DFT results

At the an optimally tuned hybrid (PBE-based) level, YScN2 [R-3m] shows a tuned short-range Fock exchange fraction α of 14.9 % and a spread of the Wannier function used for tuning of 1.97 Å².